Simulation summary

[DFT (PBE)] chalcopyrite AgAlTe2 (remark: doubtful): average high-frequency dielectric constant = 8.834
[DFT (PBE)] anticotunnite Na2S: ΔEf = -1.0 eV atom⁻¹ [experimental value: Na2S (cubic, Fm-3m): formation enthalpy = -366.1 kJ/mol (298 K)]
[MACE-MPA-0 (machine-learned potential)] phenacite-type Ge3N4, (0001) face, 4.7 Å thick film: specific surface energy = 1.7 J m⁻²
[DFT (r2SCAN)] hexagonal ReB2 in P63/mmc, no. 194: density of states within about 0.4 eV of the Fermi energy = 0.209 states/eV per atom
[DFT (LDA)] MnVO3 in R3c, no. 161: density of states within about 0.4 eV of the Fermi energy = 0.661 states/eV per atom, spin polarization near EF = 64.23 %, highest spin moment of any atom = 4.296 Bohr magnetons
[PBE+D3(BJ)] HfTaS2Se2 in P2/m, no. 10: average interlayer distance d = 5.947 Å
[PBE+D3(BJ)] NbSnS2Se2 in P2/m, no. 10, nanosheet, 1 layer thick: ΔEf = -0.5 eV atom⁻¹
[DFT (LDA)] SnP3 in R-3m, no. 166, neutral P vacancy (VP), 32 atoms/cell: density of states within about 0.4 eV of the Fermi energy = 0.238 states/eV per atom
[DFT (PBEsol)] RuCoAl2 in Fm-3m, no. 225, neutral Al vacancy (VAl), 32 atoms/cell: mean outward displacement of first-shell atoms from the defect site = -0.048 Å, maximum atomic displacement in the host lattice = 0.108 Å
[HSE06@PBE] zircon-type BTaO4, (110) face, 13.2 Å thick film: ionization energy = 9.3 eV
[DFT (PBE)] ZrTiO4 in P2/c, no. 13, (001) face, 10.2 Å thick film: specific surface energy = 1.0 J m⁻²
[TPSS] TaNb5N6 in Pmm2: calculated energy gap between occupied and unoccupied states = 0.000 eV